formula & symmetry & system & functional & remark & result \\
\hline
wurtzite GaN & P63mc & Tc on Ga's site, charge +2, spin 1, about C3v symmetry, nucleus: N with 1 Tc at 1.92 Å and 3 Ga at 2.03 Å, 1.92 Å from the atom with the most spin & DD-PBE0 on HSE06 geometries & - & ¹⁴N Fermi contact hyperfine constant -0.91 MHz; nitrogen-14 anisotropic hyperfine parameter (A∥ − a)/2 -1.71 MHz; ¹⁴N NQCC 0.66 MHz; integrated spin magnetization in the atom's Voronoi volume 0.100 electrons \\
2H-AlN & - & Li-on-Al substitution adjacent to a S-on-N substitution, charge +2, spin 3/2, about C3v symmetry, nucleus: N with 3 Al at 1.90 to 1.94 Å and 1 Li at 2.05 Å, with the most spin, mean of 3 alike & HSE06 & the ground state is unsure & ¹⁴N Fermi contact hyperfine constant 7.38 MHz; nitrogen-14 anisotropic hyperfine parameter (A∥ − a)/2 11.9 MHz; ¹⁴N NQCC 5.45 MHz; asymmetry parameter of the electric-field-gradient (EFG) tensor 0.04; integrated spin magnetization in the atom's Voronoi volume 0.755 electrons; s contribution to the site's PAW-sphere spin magnetisation 0.018 electrons \\
c-BN & - & O-on-N substitution adjacent to a S-on-N substitution, charge +1, spin 1/2, about Cs symmetry, nucleus: N with 4 B at 1.55 to 1.57 Å, 3.68 Å from the atom with the most spin, mean of 2 alike & HSE06 & this charge is never the stable one & ¹⁴N Fermi contact hyperfine constant 9.39 MHz; nitrogen-14 anisotropic hyperfine parameter (A∥ − a)/2 0.39 MHz; ¹⁴N NQCC -0.18 MHz; asymmetry parameter of the electric-field-gradient (EFG) tensor 0.22; integrated spin magnetization in the atom's Voronoi volume 0.009 electrons; s contribution to the site's PAW-sphere spin magnetisation 0.003 electrons \\
beta-Si3N4 & P63/m & Re on Si's site, charge +2, spin 1/2, about Cs symmetry, nucleus: N with 2 Si at 1.79 Å and 1 Re at 1.87 Å, 1.87 Å from the atom with the most spin & PBEsol on HSE06 geometries & - & ¹⁴N Fermi contact hyperfine constant 2.05 MHz; nitrogen-14 anisotropic hyperfine parameter (A∥ − a)/2 8.18 MHz; ¹⁴N NQCC -1.38 MHz; integrated spin magnetization in the atom's Voronoi volume 0.159 electrons \\